We ran DFT-r2SCAN on ordered HfCoIrGa0.5Al0.5 (P-4m2) and found that its Hf 5d partial density of states at the Fermi level per eV per Hf atom is 0.28, its Co 3d partial density of states at the Fermi level per eV per Co atom is 0.25, its Ir 5d partial density of states at the Fermi level per eV per Ir atom is 0.23, its Ga 4s partial density of states at the Fermi level per eV per Ga atom is 0.022, its Ga 4p partial density of states at the Fermi level per eV per Ga atom is 0.20 and its Al 3p partial density of states at the Fermi level per eV per Al atom is 0.21. When ordered Mg0.2Zn0.8Zr (P4/mmm) is calculated with DFT-r2SCAN, the Zr 4d partial density of states at the Fermi level per eV per Zr atom is 0.35 and the Zn 3d partial density of states at the Fermi level per eV per Zn atom is 0.005. We ran DFT-r2SCAN on Ni4InSb (Cmcm) and found that its Ni 3d partial density of states at the Fermi level per eV per Ni atom is 0.59, its In 5s partial density of states at the Fermi level per eV per In atom is 0.029, its In 5p partial density of states at the Fermi level per eV per In atom is 0.34, its Sb 5s partial density of states at the Fermi level per eV per Sb atom is 0.060 and its Sb 5p partial density of states at the Fermi level per eV per Sb atom is 0.23. When NiPd2Sn8 (P-1) is calculated with DFT-r2SCAN, the Ni 3d partial density of states at the Fermi level per eV per Ni atom is 0.42, the Pd 4d partial density of states at the Fermi level per eV per Pd atom is 0.19, the Sn 5s partial density of states at the Fermi level per eV per Sn atom is 0.082 and the Sn 5p partial density of states at the Fermi level per eV per Sn atom is 0.44. When SrCa2Mg9 (R-3m) is calculated with DFT-r2SCAN, the Sr 4d partial density of states at the Fermi level per eV per Sr atom is 1.09 and the Ca 3d partial density of states at the Fermi level per eV per Ca atom is 0.88. When TiPd7Cu4 (P-3m1) is calculated with DFT-r2SCAN, the Ti 3d partial density of states at the Fermi level per eV per Ti atom is 1.04, the Pd 4d partial density of states at the Fermi level per eV per Pd atom is 0.33 and the Cu 3d partial density of states at the Fermi level per eV per Cu atom is 0.16. We ran DFT-r2SCAN on HfCo4Al8 (I4/mmm) and found that its Hf 5d partial density of states at the Fermi level per eV per Hf atom is 0.60, its Co 3d partial density of states at the Fermi level per eV per Co atom is 0.90 and its Al 3p partial density of states at the Fermi level per eV per Al atom is 0.21. When Tm5Co4Si14 (P2_1/c) is calculated with DFT-r2SCAN, the Tm 5d partial density of states at the Fermi level per eV per Tm atom is 0.42, the Co 3d partial density of states at the Fermi level per eV per Co atom is 0.49 and the Si 3p partial density of states at the Fermi level per eV per Si atom is 0.14. We ran DFT-r2SCAN on ZnPt2Se3 (P-3m1) and found that its Zn 3d partial density of states at the Fermi level per eV per Zn atom is 0.003, its Pt 5d partial density of states at the Fermi level per eV per Pt atom is 0.066 and its Se 4p partial density of states at the Fermi level per eV per Se atom is 0.080. We ran DFT-r2SCAN on Ti4MnIr3 (I4/mmm) and found that its Ti 3d partial density of states at the Fermi level per eV per Ti atom is 0.73, its Mn 3d partial density of states at the Fermi level per eV per Mn atom is 0.52 and its Ir 5d partial density of states at the Fermi level per eV per Ir atom is 0.58. We ran DFT-r2SCAN on Mg17GaAl11 (Cm) and found that its Ga 4s partial density of states at the Fermi level per eV per Ga atom is 0.087, its Ga 4p partial density of states at the Fermi level per eV per Ga atom is 0.31 and its Al 3p partial density of states at the Fermi level per eV per Al atom is 0.31. We ran DFT-r2SCAN on FeNiAs4 (P2/m) and found that its Fe 3d partial density of states at the Fermi level per eV per Fe atom is 0.28, its Ni 3d partial density of states at the Fermi level per eV per Ni atom is 0.18, its As 4s partial density of states at the Fermi level per eV per As atom is 0.017 and its As 4p partial density of states at the Fermi level per eV per As atom is 0.13. We ran r2SCAN+rVV10 on CsNaSb2 (Pnma) and found that its Sb 5s partial density of states at the Fermi level per eV per Sb atom is 0.024 and its Sb 5p partial density of states at the Fermi level per eV per Sb atom is 0.26. When Ag3Bi3InSe8 (R-3m) is calculated with r2SCAN+rVV10, the Ag 4d partial density of states at the Fermi level per eV per Ag atom is 0.19, the Bi 6s partial density of states at the Fermi level per eV per Bi atom is 0.12, the Bi 6p partial density of states at the Fermi level per eV per Bi atom is 0.051, the In 5s partial density of states at the Fermi level per eV per In atom is 0.008, the In 5p partial density of states at the Fermi level per eV per In atom is 0.012 and the Se 4p partial density of states at the Fermi level per eV per Se atom is 0.37. We ran r2SCAN+rVV10 on ordered Hf0.25Zr0.75Bi (Pmmn) and found that its Hf 5d partial density of states at the Fermi level per eV per Hf atom is 0.74, its Zr 4d partial density of states at the Fermi level per eV per Zr atom is 0.79, its Bi 6s partial density of states at the Fermi level per eV per Bi atom is 0.023 and its Bi 6p partial density of states at the Fermi level per eV per Bi atom is 0.25. When Zr4RhPt (I422) is calculated with DFT-r2SCAN, the Zr 4d partial density of states at the Fermi level per eV per Zr atom is 1.41, the Rh 4d partial density of states at the Fermi level per eV per Rh atom is 0.44 and the Pt 5d partial density of states at the Fermi level per eV per Pt atom is 0.25.